Simulation summary

* SrZnC2O6 [R-3, No. 148], O-site S (SO), 2.38% S: hybrid DFT (HSE06) a-axis lattice constant 4.944 Å, unit-cell edge length c 16.92 Å, mean separation between the doped site and its nearest neighbour (NN) 1.734 Å, relative change in mean atomic volume 1.651 %
* ScMnFeB2 [I-4m2]: DFT (PBEsol) a-axis lattice constant 3.361 Å, unit-cell edge length c 9.032 Å